{"compound": "a-InGaZnO₄ at a low density of 4.75 g/cm³", "system": "Zn atom (bonded to 4 O; 3.99 Å from the defect) at an O vacancy (charge +2; the missing O was bonded to 2 In and 1 Ga; nearest metals In at 2.1 Å, In at 2.3 Å, Ga at 2.7 Å, Ga at 3.3 Å and Ga at 3.9 Å)", "method": "LAK on r2SCAN geometries", "remark": "such values missed their lab check; a learned potential made the glass", "⁶⁷Zn quadrupolar coupling constant C_Q [MHz]": 22.9}